Simulation summary

Within r²SCAN, Cl on C's site at the Si core of the basal 30° Shockley partial in SiC (space group P63mc) (4H polytype, Burgers vector 1/3⟨1-100⟩, line along ⟨11-20⟩, glide plane (0001), core structure: glide set, with its core atoms paired along the line, one defect per 12.3 Å of line) is found to have a distance between Cl and its closest neighboring atom at the core, charge +3 of 2.22 angstrom, a Löwdin atomic charge of Cl at the dislocation core (defect charge state +3) of 0.07 e, a core-centre distance of the minimum-energy site, charge +3 of 2.8 angstrom and a percentage excess in Voronoi volume, in the pristine core, at its preferred site in charge state +3 of 7.5 %.